Computed values

| crystal | symmetry | case | functional | remark | result |
|---|---|---|---|---|---|
| CPb3 | Pm | -1.2% uniaxial deformation along [100] | DFT-PBEsol | - | near-Fermi-level density of states (DOS, window half-width ≈ 0.4 eV) 0.382 states/eV per atom; strain energy 0.276 meV/atom; σ (uniaxial, tension positive) -0.234 GPa |
| BaCaZr2O6 | Amm2 | - | DFT-r2SCAN | doubtful: it includes the strain energy of another functional's geometry | ΔEf -3.5 eV per atom |
| Bi3AsSe3 | R3m | - | PBE0@PBE | - | calculated smallest direct gap 2.751 eV |
| Nb4C3N | Pmm2 | - | rev-vdW-DF2 | doubtful: it includes the strain energy of another functional's geometry | total energy with respect to the Fmm2-ordered phase -0.278 meV/atom |